First-principles data

formula, space group, case, functional, MLIP energy barrier for hydrogen migration via the vacancy mechanism [eV], "3D percolation barrier for hydrogen vacancy hopping, computed with a machine-learning force field (MLFF) [eV]"
tetragonal K3CaH5, "P4/mbm, tetragonal", "ion: H, by: vacancy", the learned potential PET-MAD (on structures that it relaxed and DFT didn't), 0.25, 0.61